Calculated properties

I-42d AgAlSe2(101) on P213 FeSi(100) / r²SCAN+rVV10 with HSE06 band edges / valence-band edge of AgAlSe2 above that of FeSi: -0.189 eV / conduction-band edge of AgAlSe2 above that of FeSi: 0.668 eV
SrCN2(01-12) [R-3m] on top of CuGaSe2(110) [I-42d] / r²SCAN+rVV10 with HSE06 band edges / valence-band edge of SrCN2 above that of CuGaSe2: -2.08 eV / conduction-band edge of SrCN2 above that of CuGaSe2: 0.966 eV
MoO3(100) [Pnma] on top of Mg2Si(111) [Fm-3m] / r²SCAN+rVV10 with HSE06 band edges / valence-band edge of MoO3 above that of Mg2Si: -2.75 eV / conduction-band edge of MoO3 above that of Mg2Si: -0.0802 eV
InGaAs2(112) [P-4m2] [zincblende (110)] on top of Al2O3(100) [C2/m], fit 2 / r²SCAN+rVV10 with HSE06 band edges / valence-band edge of InGaAs2 above that of Al2O3: 2.50 eV / conduction-band edge of InGaAs2 above that of Al2O3: -3.58 eV
R-3m RbNdS2(10-14) on I4/mmm La2O2Te(103) / r²SCAN+rVV10 with HSE06 band edges (remark: 4f levels left out) / valence-band edge of RbNdS2 above that of La2O2Te: -1.35 eV / conduction-band edge of RbNdS2 above that of La2O2Te: -0.895 eV
Fm-3m BaO(100) on I-42d ZnSnP2(100) / r²SCAN+rVV10 with HSE06 band edges / valence-band edge of BaO above that of ZnSnP2: -2.03 eV / conduction-band edge of BaO above that of ZnSnP2: -0.518 eV
R-3m CaCN2(01-12) on Fm-3m KCl(100) / r²SCAN+rVV10 with HSE06 band edges / valence-band edge of CaCN2 above that of KCl: 2.23 eV / conduction-band edge of CaCN2 above that of KCl: 0.490 eV
R-3m Sr2NBr(10-11) on Fd-3m Si(100) / r²SCAN+rVV10 with HSE06 band edges / valence-band edge of Sr2NBr above that of Si: -0.886 eV / conduction-band edge of Sr2NBr above that of Si: 0.877 eV